{"compound": "InAlS2", "space_group": "I4/mcm, #140", "method": "r2SCAN+rVV10", "density [g/cm^3]": 3.76, "decomposition energy (negative if stable) [meV/atom]": 80, "cohesive energy per atom [eV/atom]": 4.06}